Computed values

Compound & Space group & Case & Theory & Remark & Result \\
\hline
electron-induced dipolar dissociation of gaseous TaOCl$_{2}$ into Cl⁻ and TaOCl⁺ & - & - & B2GP-PLYP-D3(BJ)//ωB97X-D3(BJ) & not checked against measurements & 0 K thermochemical threshold energy 9.61 eV \\
zincite (ZnO) & - & substitutional C impurity at the Zn site (C$_\text{Zn}$), defect charge +2, C in a relaxed off-site position, scattering by free carriers excluded, 1e20 defects per cm³ & HSE06 (partly with r²SCAN force constants) + T-matrix and Boltzmann transport & the same calculation in r2SCAN missed its lab check on dopants that give free carriers; the defect's scattering is probably a little low; rough, as an atom is too loosely held to be harmonic & lattice thermal conductivity perpendicular to the c axis at 300 K 15.6 W m⁻¹ K⁻¹; κ$_{ph}$(300 K) along c 19.1 W m⁻¹ K⁻¹ \\
β-Si3N4(0001) with 6.0 NH2 and 6.0 NH per nm² & - & band of the Mo-N stretch of N bonded to Mo and Si (mixed with the twist of NH2 bonded to two Si; one mode per cell) at the reacting site before the step N-MoCl4* + NH3 → N-MoCl3(NH2)* + HCl (earlier: MoCl5 binds at N-H and loses Cl as HCl; one surface proton had also moved), 1.5 nm² cell & r²SCAN+rVV10 & not checked against measurements & per-cell infrared absorption intensity for light polarized normal to the surface 160 km/mol \\
baddeleyite (ZrO$_{2}$) & - & substitutional Pb impurity at the Zr site (Pb$_\text{Zr}$), ground-state structure at each charge state q & HSE06 & not checked against measurements & relaxation volume in charge state +1 with the Fermi level at the valence band maximum 5.0 Å³; defect relaxation volume in charge state +1 at E$_{F}$ = E$_{CBM}$ 4.4 Å³ \\
amorphous SiO2 with 4.1 OH per nm² & - & MoO2Cl2 adsorbed on a full inhibitor layer of 1,2,4-triazole (bound by triazole + OH* → C2H2N3* + H2O; 3.4 per nm²), 1.45 nm² cell, gas at 10 Pa & transition-state theory on rev-vdW-DF2//r²SCAN+rVV10 & not checked against measurements; one patch of a glass that a learned potential made; the slab has a lower form; with estimated vibrations & log10 of the equilibrium site occupancy (fraction of sites) by the intact molecule at 400 °C, neglecting reactions -7.1 \\
monoclinic InGaZnO$_{4}$ & P2/m & antisite Zn on the In sublattice (Zn$_\text{In}$), Ga and Zn ordered in rows, charge 0, spin 1/2, on the In site with 6 O at a mean 2.19 Å, about C2h symmetry, nucleus: Zn with 4 O at 1.97 to 2.00 Å, 2.0 Å from the atom with the most spin, mean of 4 alike & PBEsol on HSE06 geometries & the isotropic part lacks core polarization & isotropic hyperfine coupling constant of ⁶⁷Zn -6.80 MHz; Zn-67 anisotropic HFCC A$_{dip}$ (A∥ = A$_{iso}$ + 2A_dip) 2.18 MHz \\
rock-salt MgO & - & H in an interstitial position neighboring a substitutional N impurity at the O site (H$_\text{i}$–N$_\text{O}$), ground-state structure at each charge state q & HSE06 & the supercell may bias an open shell's anisotropy; not checked against measurements & defect level E(+1/0) − E$_{v}$, hydrostatic strain with ΔV/V₀ = -1.5% 0.763 eV; defect level E(+1/0) − E$_{v}$, hydrostatic strain with ΔV/V₀ = +1.5% 0.800 eV; ε(+1/0) − E$_{VBM}$ at -2% (001) biaxial strain, lowest-energy orientation 0.717 eV; ε(+1/0) − E$_{VBM}$ at +2% (001) biaxial strain, lowest-energy orientation 0.808 eV; defect level E(+1/0) − E$_{v}$ in the most stable orientation, uniaxially stressed along [110] to -1% strain 0.759 eV; defect level E(+1/0) − E$_{v}$ in the most stable orientation, uniaxially stressed along [110] to +1% strain 0.747 eV \\
gas-phase dissociative electron attachment e⁻ + NiPr → iPr⁻ + N & - & parent molecule: isopropylnitrene & CCSD(T)//ωB97X-D3(BJ) & not checked against measurements & 0 K thermochemical threshold energy 3.21 eV \\
Ru (0001), bare & - & reaction Ru(acac)2(CO)2 → Ru(acac)(CO)2* + acac* (Ru(acac)2(CO)2 = bis(acetylacetonato)dicarbonylruthenium) at a full inhibitor layer of (dimethylamino)trimethylsilane (bound by SiMe3(NMe2) → SiC5H14N* + ½ H2; 1.9 per nm²), supercell area of 1.57 nm² & rev-vdW-DF2//r²SCAN+rVV10 & not checked against measurements; the inhibitors move aside, over an unknown barrier & energy of the adsorbed products relative to the separated reactants -0.16 eV \\
hydroxyl-covered (0001) face of alpha-Al$_{2}$O$_{3}$ bearing 15.3 bridged OH groups per square nanometre & - & C atom (in C4H10AlO; bonded to 3 H and Al) of the adsorbed product of the step O-H* + AlMe2(OiPr) → O-AlMe(OiPr)* + CH4, surface concentration Γ = 0.73 nm⁻² & HSE06 ΔSCF on r²SCAN+rVV10 geometries & not checked against measurements; the product may have lower forms & C 1s binding energy shift relative to C bonded to 3 H and Al in gas-phase AlMe2(OiPr) -2.11 eV \\
gas-phase reaction SiI3OH → SiI2OH + I & - & - & a collision-limit estimate on PBE0-D3(BJ) with Lindemann falloff & not checked against measurements & upper bound on the rate constant as log10(k/s⁻¹), 300 °C, 100 Pa N$_{2}$ -8.9 \\
vacuum-separated HfO$_{2}$ (100) slab containing 3 cation planes and constructed from the non-centrosymmetric orthorhombic structure (space group Pca2_1) & - & c as the polar axis, unpassivated & r²SCAN+rVV10 & the same calculation in HSE06 missed its lab check; it may have no barrier to the lower form; only metastable; the k-mesh can miss a band edge & IE from the bulk valence band edge (two-face mean) 7.59 eV \\
gas-phase reaction Si(iBu)Cl3 → SiCl3 + iBu & - & - & PBE0-D3(BJ) & - & Si-L bond length in the reactant (L = leaving ligand, bound through C) 1.853 Å; total Wiberg-Mayer bond index to the leaving ligand 0.87; reciprocal of the compliance constant of the bond that breaks 293 N/m; q$_{Bader}$(LG), reactant (LG = leaving group) -0.62 e; vertical bond dissociation energy, electronic energy only 413 kJ mol⁻¹ \\
m-ZrO$_{2}$ (P21/c) with Si on 6.25% of cation sites, arranged so the dopants fill neighbouring cation planes in turn, the planes normal to the polar phase's b axis & - & Zr$_{30}$Si$_{2}$O$_{64}$ supercell, zero stress & HSE06 & not checked against measurements & tr(ε$_{∞}$)/3 4.44 \\
F-43m GaAs containing 6.9×10²⁰ cm⁻³ of Zn_Ga defects (3.12% of Ga sites) & - & periodic dopants in charge state q = 0, undoped lattice parameters from r2SCAN, w/o SOC & LAK on r²SCAN geometries & the same calculation in HSE06 missed its lab check & calculated ΔE$_{g}$ (undoped host, same hole density, jellium background) 0.000 eV; increase in the optical gap ΔE$_{g}$,opt (undoped host, equal hole density in jellium) 0.414 eV; optical mass m$_{opt}$ with the acceptors replaced by host atoms and jellium at the same hole count 0.427 m₀; unscreened plasma energy of the undoped host at the same hole concentration with a jellium background 1.49 eV \\
gaseous SnCl4(OMe2) & - & name: tetrachloro(dimethyl ether)tin & r²SCAN-D4//ωB97X-D3(BJ) & not checked against measurements & vertical ionization potential 10.07 eV; adiabatic IE to a weakly bound cationic complex of fragments 9.41 eV; VEA 1.11 eV; EA_ad (anion is a loosely bound fragment complex) 2.43 eV; vertical detachment energy of the anion (weakly bound fragments) 3.44 eV \\
(31$\bar{4}$4) twin grain boundary in WC-structured MoP & - & - & PBEsol + Landauer transport & the same calculation in r2SCAN missed its lab check on pure metals' clean boundaries & RA product 1.80 fΩ m²; mean electron reflection probability 56.1 %; Landauer conductance per unit area 0.3113 ×10¹⁵ S/m² \\
SiBrCl adsorbed on Si-terminated ZrSi2(021) (axes c < a < b) & - & - & r²SCAN+rVV10//rev-vdW-DF2 & the same calculation in rev-vdW-DF2 missed its lab check; some starts fell apart, so it may be short-lived & ΔE$_{form}$ (ref. HCl(g), SiH$_{4}$(g), HBr(g), H$_{2}$(g)) -2.69 eV \\
zinc-blende BN & - & substitutional C impurity at the N site (C$_\text{N}$), charge 0, spin 1/2, about C3v symmetry, nucleus: C with 4 B at 1.56 to 1.74 Å, part of the defect and with the most spin & r²SCAN on HSE06 geometries & in a test radical the isotropic part was over 25% off the all-electron value & isotropic ¹³C hyperfine coupling constant 38.7 MHz; b(¹³C) (where A∥ = a + 2b) 40.2 MHz \\
amorphous multicomponent oxide with In, Ga and Zn cations in a mole ratio of 1:1:4 & - & O atom (bonded to 4 Zn; 3.67 Å from the defect) at interstitial H (charge -1; as a hydroxyl; nearest metals Zn at 2.2 Å, Zn at 2.3 Å, In at 2.5 Å, Zn at 2.7 Å and Zn at 2.9 Å) & LAK on r²SCAN geometries & such values missed their lab check; a learned potential made the glass; metals trap two of the electrons, and in HSE06 such forms are almost never as stable as charge +1; includes a lasting rearrangement of the glass; the sign means little, as η is near 1 & ¹⁷O quadrupolar coupling constant C_Q 2.21 MHz \\
single Cu adatom at a B-type step on Cu(111) with Al in every other edge site & - & - & r²SCAN+rVV10 & the added element's arrangement is assumed & nearest-neighbour distance to Cu at the foot of the step 2.37 Å; AIM atomic charge at the step's foot -0.22 e; absolute Hirshfeld spin magnetic moment at the base of the step 0.00 μB \\
the gas-phase dissociation SrCp → Sr + Cp & - & - & B2GP-PLYP-D3(BJ)//ωB97X-D3(BJ) & not checked against measurements & 0 K bond dissociation energy 3.06 eV \\
bare (111)-oriented iridium surface & - & Si atom (in SiH; bonded to H, and to 3 Ir of the surface) of the adsorbed product of the step SiH2Cl* → SiH2* + Cl* (earlier: SiH2Cl2 dissociates at its bond to Cl), surface concentration Γ = 0.98 nm⁻² & r²SCAN ΔSCF on r²SCAN+rVV10 geometries & not checked against measurements; one H had left the Si atom beforehand, which the equation doesn't show; the product may have lower forms & vacuum-referenced Si 2p3/2 binding-energy shift (work function of the adsorbate-free surface added) vs. gas-phase SiH$_{2}$Cl$_{2}$ (Si bonded to 2 H and 2 Cl) -3.78 eV; initial-state Si 2p3/2 binding-energy shift vs. Si bound to 2 H and 2 Cl in SiH$_{2}$Cl$_{2}$(g), with the adsorbate-free surface's work function added -0.21 eV; final-state (screening) part of the Si 2p3/2 shift (relative to Si bonded to 2 H and 2 Cl in gaseous SiH2Cl2, after adding the adsorbate-free surface's work function) -3.57 eV \\
vacancy-compensated Be-doped Pca2₁ HfO$_{2}$, Be on 3.12% of cation sites and vacancies on 1.56% of O sites & - & (111) film, 0% epitaxial strain, one Hf$_{31}$BeO$_{63}$ SQS supercell & r²SCAN+rVV10 & - & crystal density 10.271 g/cm3; effective phonon frequency of the polar modes 310 cm^-1 \\
N$_{2}$H$_{4}$* dissociation to 2 NH$_{2}$* on Mo(110) pre-covered with 7.1 F atoms/nm² & - & A = 1.12 nm² & optB88-vdW//rev-vdW-DF2 & the same calculation in rev-vdW-DF2 missed its lab check on clean surfaces' barriers; the layer rearranges into a higher form than its reference, and a lower one may exist; any barrier to entering the layer is left out & transition-state energy relative to the gas-phase reactant -1.37 eV \\
TiO$_{2}$ (anatase, 12 f.u.) with 1 of the Ti sites occupied by Ca and 1 of the O sites vacant & - & most stable configuration found, fully relaxed cell, monoclinic Cm, parent anatase axes with a ≤ b, monodomain, constant strain, T = 0 K & LDA & the same calculation in r2SCAN+rVV10 missed its lab check & secant permittivity along b between ±1 MV/cm 44.4; b-axis polarization induced by an electric field of 1 MV/cm 3.85 μC/cm2; energy-storage density W at E = 1 MV/cm (E ∥ b) 1.92 J/cm³ \\
single Re atom on freestanding graphene with a V3 defect & - & - & RPBE on r²SCAN+rVV10 geometries & the same calculation in r2SCAN+rVV10 missed its lab check; a second code binds it more weakly & binding energy at the most stable site, relative to the free atom (positive = bound) 8.07 eV; transition-state energy relative to the isolated atom, for passage through the sheet -7.68 eV \\
amorphous hydrogenated silicon carbonitride (a-SiCN:H) containing 39 at.% hydrogen (Si$_{36}$N$_{22}$C$_{28}$H$_{54}$ model) & - & reaction Si-H + HBr → Si-Br + H2 of one molecule with one Si-H bond, at one 1.49 Å bond picked for a low product, with the attacked Si bonded to 1 H and 3 N, and the leaving H to 1 Si, in the product & r²SCAN+rVV10 & the glass is a bond-switching model & atoms-in-molecules (AIM) charge on the Si undergoing attack 2.97 e; Bader charge of the molecule-derived Br -0.71 e \\
bare TiN(100) & - & Mo atom (in F5Mo; bonded to 5 F, and to N of the surface) of the adsorbed product of the step MoF6 → MoF5* + F*, coverage 0.86 per nm² & r²SCAN ΔSCF on r²SCAN+rVV10 geometries & not checked against measurements; the program warned about the relaxation's electronic state; may be in another magnetic state; the product may have lower forms; less sure for a transition metal in a compound & Mo 3d5/2 binding energy shift relative to Mo bonded to 6 F in gas-phase MoF$_{6}$, with the work function of the adsorbate-free surface added -12.40 eV; Mo 3d5/2 BE shift due to initial-state effects, relative to Mo with bonds to 6 F in MoF$_{6}$ vapor, with the adsorbate-free surface's WF added -7.18 eV; relaxation contribution to the Mo 3d5/2 chemical shift relative to Mo bonded to 6 F in the free MoF$_{6}$ molecule, after addition of the adsorbate-free substrate's work function -5.22 eV \\
bare C54-TiSi2(001) & - & surface Ti atom (bonded to 8 Si, and to Cl of the adsorbate; level with the adsorbate-free surface's top heavy atom) beside intact adsorbed SiMe3Cl, coverage 0.64 per nm² & RPBE ΔSCF on r²SCAN+rVV10 geometries & its lab check passed, but had no case like this; the thin slab distorts; the surface is metastable, as it has a lower form; at best metastable, as a reacted form is lower & Ti 2p3/2 BE shift from the substrate signal 0.52 eV \\
otherwise H-covered Ge(110) & - & reaction Cl* + H* → HCl(g) (recombinative desorption) at two bonded surface atoms (Ge-Cl and Ge-H), 1.36 nm² cell & HSE06-D3(BJ)//r²SCAN+rVV10 with a CCSD(T) cluster correction & r2SCAN+rVV10 missed its lab check on barriers & reaction barrier 2.21 eV; reverse activation energy from the adsorbed products 0.35 eV; max(E$_{j}$ − E$_{i}$) over all states i and later states j of the reaction path, including the desorbed state 2.21 eV \\
wurtzite AlN with Zn on 8.33% of the cation sites and Ta on 4.17% of the cation sites & - & stress-free, one quasi-random Al42Zn4Ta2N48 cell & PBEsol & - & v$_{L}$ along c at constant D 9.42 km s⁻¹ \\